{"compound": "diamond cubic Si", "space_group": "Fd-3m", "system": "complex of Bi on a lattice site and C on a lattice site (BiSi–CSi), charge 0, C3v symmetry, local vibrational mode: the only one, 2-fold degenerate", "method": "r2SCAN", "¹²C→¹³C isotope shift of the harmonic frequency for the defect's C atom [1/cm]": -21.6}
{"compound": "bixbyite In2O3", "system": "complex of a Ge substitutional on In and a N substitutional on O (GeIn–NO), charge 0, C1 symmetry, local vibrational mode: the only one", "method": "r2SCAN", "remark": "its lab check passed, but had no case like this", "harmonic wavenumber shift Δν for ¹⁵N-for-¹⁴N substitution at the defect's nitrogen atom [1/cm]": -18.7}
{"compound": "α-quartz SiO2", "system": "complex of an Al substitutional on Si and a B substitutional on Si (AlSi–BSi), charge -1, C1 symmetry, local vibrational mode: the only one, in a phonon gap", "method": "r2SCAN", "remark": "its lab check passed, but had no case like this; may lie within the host's longitudinal optical band", "harmonic vibrational frequency shift on substituting ¹⁰B for the defect's ¹¹B [1/cm]": 19.6, "isotopic shift of the harmonic frequency on replacing a neighboring ²⁸Si with ³⁰Si [1/cm]": -6.4}
{"compound": "4H-SiC", "system": "complex of a P substitutional on Si and an interstitial H atom (P_Si–H_i), 4H polytype, charge 0, Cs symmetry, local vibrational mode: the 4th highest of 5, mostly of atoms other than the defect's H and P, in a phonon gap", "method": "r2SCAN", "remark": "its lab check passed, but had no case like this", "change in harmonic vibrational frequency when carbon-13 replaces one carbon-12 atom 1.84 Å from the defect's phosphorus [1/cm]": -15.6}